trippkeite CuAs₂O₄, (110)-oriented surface
functional: r²SCAN+U+rVV10
E_surf: 0.29 J/m²

cubic ZrPtGe (space group F4̄3m), (331)-oriented surface
functional: r2SCAN
remark: may be polar
E_surf: 2.06 J/m²

triclinic Ca₂Hf₃O₈ (space group P1̄), (122)-oriented surface
functional: r2SCAN
E_surf: 1.06 J/m²

Rb2Ba2Ca3H12 (space group R-3), (02-27) surface
functional: r2SCAN
E_surf: 0.41 J/m²

zircon-type ScVO₄ (space group I4₁/amd), (310)-oriented surface
functional: r2SCAN
E_surf: 0.77 J/m²

monoclinic HfZrN₂IBr (space group P2₁/m), (001)-oriented surface
functional: r2SCAN
E_surf: 0.02 J/m²

monoclinic NaLa(O₂)₂ (space group Pc), (001)-oriented surface
functional: r2SCAN
E_surf: 0.43 J/m²

cubic ScTiFe₄ (space group F4̄3m), (331)-oriented surface
functional: r2SCAN
E_surf: 2.48 J/m²

hexagonal FeWN₂ (space group P6₃/mmc), (0001)-oriented surface
functional: r2SCAN
remark: perhaps lowered by a distortion
E_surf: 2.37 J/m²

tetragonal NaLiMg₂Zn₂Al₂Te₈ (space group P4̄), (102)-oriented surface
functional: r2SCAN
E_surf: 0.33 J/m²

KCaF3 (space group Pnma), (010) surface
functional: r2SCAN
E_surf: 0.58 J/m²

Sc2AgZn (space group P4/mmm), (103) surface
functional: r2SCAN
E_surf: 1.46 J/m²

Zr3Se (space group P42/n), (111) surface
functional: r2SCAN
E_surf: 1.47 J/m²

orthorhombic Hg₅Ga₁₆Ge₃As₂₄ (space group Pmm2), (101)-oriented surface
functional: r2SCAN
E_surf: 0.65 J/m²

orthorhombic TaFeSi₂ (space group Pbam), (210)-oriented surface
functional: r2SCAN
E_surf: 2.22 J/m²

monoclinic Cu₂O (space group C2/m), (511)-oriented surface
functional: r²SCAN+U+rVV10
remark: may be polar
E_surf: 1.07 J/m²

hexagonal CuSb (space group P6₃/mmc), (0001)-oriented surface
functional: PBEsol
E_surf: 0.66 J/m²

orthorhombic TmNiC₂ (space group Amm2), (211)-oriented surface, spin-paired calculation
functional: r2SCAN
E_surf: 1.86 J/m²

tetragonal ReCo₈ (space group I4/mmm), (301)-oriented surface
functional: r2SCAN
E_surf: 2.43 J/m²

HfGe (space group I41/amd), (112) surface
functional: r2SCAN
E_surf: 1.08 J/m²

tetragonal ZnTiN₂ (space group P4̄m2), (113)-oriented surface
functional: r2SCAN
E_surf: 1.94 J/m²

SbTe3 (space group Cmcm), (131) surface
functional: r²SCAN+D4
remark: perhaps lowered by a distortion
E_surf: 0.13 J/m²

tetragonal YGeS (space group P4/nmm), (102)-oriented surface
functional: r²SCAN+rVV10
E_surf: 0.77 J/m²

tetragonal CoCu₂Ga₇ (space group P4/mnc), (101)-oriented surface, spin-paired calculation
functional: r2SCAN
E_surf: 0.88 J/m²